Simulation summary

Task: estimate the DFT-PBE result for NbMoS3Se [P3m1] (remark: doubtful: it includes the strain energy of another functional's geometry).
Answer: formation enthalpy -0.90 eV/atom

Task: estimate the DFT-PBE result for Cd2Sb2O7 (cadmium pyroantimonate) [C2/m].
Answer: formation enthalpy -1.18 eV/atom

Q: What does SevenNet-l3i5+D3(BJ) (machine-learned potential) give for ordered Sc0.25In0.75N [P3m1]?
A: The formation enthalpy is -0.45 eV/atom.

Task: estimate the DFT-PBEsol result for PbSe2Sr [R-3m].
Answer: formation enthalpy -1.29 eV/atom

Experimentally, SiC (P63mc) has a formation enthalpy of -66.6 kJ/mol, or -0.345 eV/atom (4H).
Q: What does PET-OMAD-S (machine-learned potential) give for 4H-carborundum (initialized in form 1 of P63mc)?
A: The formation enthalpy is -0.27 eV/atom.

Experimentally, InI (orthorhombic, Cmcm) has a formation enthalpy of -115.9 kJ/mol (298 K).
Task: estimate the DFT (r2SCAN) result for InI (indium monoiodide) [Fm-3m].
Answer: formation enthalpy -0.62 eV/atom

As measured, GeS (Pnma) has a formation enthalpy of -69 kJ/mol (298 K).
Q: What does DFT-PBE give for GeS (germanium(II) sulfide) [F-43m] (remark: doubtful: it includes the strain energy of another functional's geometry)?
A: The formation enthalpy is 0.03 eV/atom.

Task: estimate the DFT (LDA) result for ordered Ga0.5Al1.5O3 [R3].
Answer: formation enthalpy -3.11 eV/atom

Task: estimate the DFT (r2SCAN) result for AgBr4CuRb [P4/nmm].
Answer: formation enthalpy -0.84 eV/atom

Task: estimate the rev-vdW-DF2 result for ordered InTe0.5Se0.5 [P3m1].
Answer: formation enthalpy -0.37 eV/atom

Task: estimate the vdW-DF-C09 result for BiVO4 (bismuth orthovanadate) [P-4m2] (remark: doubtful: it includes the strain energy of another functional's geometry).
Answer: formation enthalpy -1.68 eV/atom

Task: estimate the DFT-PBE result for Na2NiSn3 [P63/mmc].
Answer: formation enthalpy -0.15 eV/atom